formula	case	method	remark	smallest-magnitude principal value of the ⁷³Ge hyperfine tensor [MHz]	intermediate-magnitude principal value of the ⁷³Ge hyperfine tensor [MHz]	principal component of A(⁷³Ge) with the largest absolute value [MHz]
α-quartz GeO$_{2}$	N substitutional on O complexed with a N substitutional on O, charge +1, spin 1/2, about C1 symmetry, nucleus: Ge with 3 O at 1.72 to 1.74 Å and 1 N at 1.95 Å, 1.95 Å from the atom with the most spin	hybrid DFT (HSE06)	the isotropic part lacks core polarization	9.00	9.27	10.5
alpha-Ge	C–vacancy pair, at the measured lattice, charge -2, spin 1, about Cs symmetry, nucleus: Ge with 1 C at 1.99 Å and 3 Ge at 2.48 to 2.51 Å, 1.99 Å from the atom with the most spin, mean of 3 alike	hybrid DFT (HSE06)	the isotropic part lacks core polarization	5.86	6.45	6.78